Q: What does DFT-PBEsol give for the (001) surface of beta-BiFeO3 (Pnma) (5.4 Å film) (remark: not the ground state)?
A: The ionization potential (IP) is 3.70 eV.

Task: estimate the HISS result for a slab cut parallel to the (10$\bar{1}$0) plane of Na$_3$Sr$_3$Sb$_2$Bi (≈14-Å-thick layer with the outermost Sr substituted by Ca, indices in the ordered crystal's lattice basis).
Answer: ionization potential (IP) 3.55 eV

Q: What does r2SCAN+rVV10 give for a (010)-oriented surface of tristrontium diarsenide (Sr$_3$As$_2$) (Immm) (t$_{film}$ = 6.0 Å)?
A: The ionization potential (IP) is 3.03 eV.

Q: What does HISS give for a (100)-oriented surface of In$_6$P$_5$As (C2) (t$_{film}$ = 18.8 Å)?
A: The ionization potential (IP) is 5.78 eV.

Task: estimate the DFT-HSE06 result for the (010) surface of YScIn2N4 (P21/m) (6.6 Å film).
Answer: ionization potential (IP) 4.58 eV

Q: What does DFT-HSE06 give for the (010) surface of Ti3Se4 (C2/m) (3.5 Å film)?
A: The ionization potential (IP) is 4.93 eV.

Q: What does HSE06+D3(BJ) give for a free-standing 2D crystal of BiSbSe$_3$ (Pmn2$_1$) (3 monolayers) (remark: doubtful)?
A: The ionization potential (IP) is 5.28 eV.

Q: What does DFT-r2SCAN give for a (010)-oriented surface of calcium dioxide (CaO$_2$) (C2/c) (t$_{film}$ = 7.1 Å)?
A: The ionization potential (IP) is 4.38 eV.

Task: estimate the HSE06+D3 result for a sheet of Hf4ZrS5Se5 (Cm) (1 layer) (remark: doubtful).
Answer: ionization potential (IP) 6.32 eV

Task: estimate the DFT-PBEsol result for the (100) surface of Li2ZnSiS4 (I-4) (5.5 Å film).
Answer: ionization potential (IP) 5.83 eV

Task: estimate the rVV10 result for a free-standing 2D crystal of CoI$_3$ (R$\bar{3}$) (1L).
Answer: ionization potential (IP) 5.56 eV

Q: What does DFT-r2SCAN give for a (10$\bar{1}$0)-oriented surface of MgCdZnS$_3$ (P6$_3$mc) (t$_{film}$ = 6.9 Å)?
A: The ionization potential (IP) is 4.66 eV.